Calculated properties

1. monoclinic HfO2 (space group P21/c), F–H defect pair (F_i–H_i), net spin 1 μB at charge -1 and 0 μB at charge -2, in a metastable form at charge -1: HISS (remark: one charge is never the lowest (negative U); the pair isn't bound at some charges; the host also self-traps holes; such values missed their lab check) vertical emission energy if radiative (hole capture at charge -2) 1.53 eV, vertical photoionization energy (hole release from charge -1) 5.62 eV